Computed values

r²SCAN gives CsZr6O6N3 in P-31m a mean atomic volume of 16.8 Å³ per atom.

r2SCANh predicts that In12Ga11Si2P23 in P3m1 has a mean atomic volume of 22.9 Å³ per atom.

r²SCAN gives ScZr3C4 (scandium zirconium carbide) in Pm-3m a mean atomic volume of 13.0 Å³ per atom.

r2SCAN+U gives Be2NiAl2GeO8 in Pmc21 a mean atomic volume of 8.6 Å³ per atom.

r2SCANh gives Ag13CuIn7Ga7O28 in P3 a mean atomic volume of 13.2 Å³ per atom.

r²SCAN gives Hf3Pb2CN in P21/m a mean atomic volume of 19.1 Å³ per atom.

r²SCAN predicts that Pd12P11S13 in P1 has a mean atomic volume of 18.8 Å³ per atom.

r2SCANh predicts that Mg7Cd8SnSi16P32 in P2 has a mean atomic volume of 21.0 Å³ per atom.